Computed values

r²SCAN run on YCrP (P4/nmm) finished: magnetic moment per atom = 0.00 μB/atom
r²SCAN+rVV10 run on PbBaTe2 (No. 166) finished: magnetic moment per atom = 0.00 μB/atom
r²SCAN run on PaBiBa2O6 (No. 148) finished: magnetic moment per atom = 0.00 μB/atom
GGA-PBE run on Ba2Cd2As2Se (R-3m) finished: magnetic moment per atom = 0.00 μB/atom
r²SCAN run on SnNi2Ca (No. 166) finished: magnetic moment per atom = 0.00 μB/atom
GGA-PBE run on Sn2Pt13Ir2Hf3 (No. 123) finished: magnetic moment per atom = 0.00 μB/atom
GGA-PBEsol run on CdRbBrCl2 (No. 127) finished: magnetic moment per atom = 0.00 μB/atom
GGA-PBE run on Al4Li8As (No. 166) finished: magnetic moment per atom = 0.00 μB/atom
r²SCAN+rVV10 run on monoclinic sodium nickel oxide (remark: the magnetic order is undecided) finished: magnetic moment per atom = 0.25 μB/atom
r²SCAN+U run on USc2LaO6 (No. 26) finished: magnetic moment per atom = 0.00 μB/atom
r²SCAN run on K2Co2W2O9 (I4/mmm) finished: magnetic moment per atom = 0.00 μB/atom
r²SCAN+U run on Fe4ZnMgO8 (No. 160) finished: magnetic moment per atom = 0.71 μB/atom; vs experiment: Mg0.5Zn0.5Fe2O4 (alloy, Fd-3m): saturation moment per atom = 0.7 μB
r²SCAN run on Be2NiGe (No. 139) finished: magnetic moment per atom = 0.00 μB/atom
r²SCAN+rVV10 run on Au2BaSe2 (No. 92) finished: magnetic moment per atom = 0.00 μB/atom
GGA-PBE run on PbLiBO3 (No. 143) finished: magnetic moment per atom = 0.00 μB/atom
r²SCAN run on BiLiO2 (No. 72) finished: magnetic moment per atom = 0.00 μB/atom
r²SCAN run on Th2Au2InAl (P-4m2) finished: magnetic moment per atom = 0.00 μB/atom
r²SCAN run on LuDyS2 (No. 123) (remark: 4f moments left out) finished: magnetic moment per atom = 0.00 μB/atom
r²SCAN run on Mn2Se2S (No. 12) finished: magnetic moment per atom = 1.60 μB/atom
r²SCAN run on MoTa2SnS6 (No. 182) finished: magnetic moment per atom = 0.00 μB/atom
r²SCAN run on Ni3W2As (No. 194) finished: magnetic moment per atom = 0.21 μB/atom
r²SCAN run on Zr6Ti7B16 (Immm) finished: magnetic moment per atom = 0.03 μB/atom
r²SCAN run on AlNiHf (No. 189) finished: magnetic moment per atom = 0.00 μB/atom
r²SCAN run on ReMnLi2O6 (No. 146) (remark: the magnetic order is undecided) finished: magnetic moment per atom = 0.10 μB/atom
GGA-PBE run on VMnLiF6 (No. 102) finished: magnetic moment per atom = 0.33 μB/atom
GGA-PBE run on Lu3Se4Cl (No. 9) finished: magnetic moment per atom = 0.00 μB/atom
GGA-PBE run on Ni4Sc3Sb4 (No. 121) finished: magnetic moment per atom = 0.00 μB/atom
r²SCAN run on LaZn2Al2 (I4/mmm) finished: magnetic moment per atom = 0.00 μB/atom
r²SCAN+U run on Fe2CsF7 (No. 51) finished: magnetic moment per atom = 0.00 μB/atom
r²SCAN+rVV10 run on ZnMnO4H2 (No. 6) finished: magnetic moment per atom = 0.00 μB/atom
GGA-PBE run on GdBS3 (Pna21) finished: magnetic moment per atom = 0.00 μB/atom
r²SCAN run on CdLuCsTe3 (No. 63) finished: magnetic moment per atom = 0.00 μB/atom